First-principles data

Formula & Space group & System & Method & Remark & Surface formation energy [J/m2] & expt. \\
\hline
(100) orthorhombic barium dihydride surface & - & film 13.3 angstroms in thickness & WC & doubtful: it includes the strain energy of another functional's geometry & 0.43 & - \\
(110) rutile-type rhodium(IV) oxide surface & - & film 12.7 angstroms in thickness & MACE-MPA-0 (machine-learned potential) & - & 0.83 & - \\
(001) bcc elemental iron surface & - & film 17.0 angstroms in thickness & DFT (PBE) & - & 2.55 & Fe (δ, Im-3m): mean surface energy 2.08 J/m² (at the melting point) \\
GeSiCSn & P3m1 & (11-20) surface, 7.4 Å film & SevenNet-0 (machine-learned potential) & - & 0.66 & - \\
IrAgTe4 & P21/c & (010) surface, 13.2 Å film & PET-MAD-S 1.6 (machine-learned potential) & - & 0.24 & - \\
güggenite (MgCu$_{2}$O$_{3}$) & - & (100) surface, film 6.1 angstroms in thickness & DFT (PBE) & - & 0.79 & - \\
Cu3Zn2 & Immm & (001) surface, 6.7 Å film & DFT (PBEsol) & doubtful: it includes the strain energy of another functional's geometry & 1.78 & - \\
wurtzite AlN & P63mc & (11-20) surface, 7.8 Å film & DFT (PBEsol) & doubtful: it includes the strain energy of another functional's geometry & 2.39 & - \\